Simulation summary

## thermal ALD process for NiSi with Ni(CO)4 as the first precursor and SiH2I2 as the second reactant on Ni- and Si-co-terminated NiSi(111), doses: 10 Pa for 2 s then 100 Pa for 10 s, with 5 s purges
a mean-field microkinetic model on optB88-vdW//rev-vdW-DF2 (worse than guessing on published processes) results
remark: this model missed its lab check; growth from the precursor alone may be false; the model has no sink for the precursor's carbon, so any that stays limits growth; some by-products' volatility is assumed; no growth of NiSi, with solid C favoured; that may be false, as this functional puts deposition too far uphill; not yet steady
net per-cycle Ni growth at 200 °C: 0.011 atoms/nm²
net per-cycle Si growth at 200 °C: 0.00 atoms/nm²

## otherwise H-terminated Si(001)-2×1, band of the umbrella of SiH3 bonded to Si (one mode per cell) at the reacting site after the step SiH3CH3(g) → SiH3* + CH3* (at the two atoms of one dimer (bare Si and bare Si)), 2.4 nm² cell
rev-vdW-DF2 results
remark: the product may have lower forms
harmonic vibrational frequency: 832 cm-1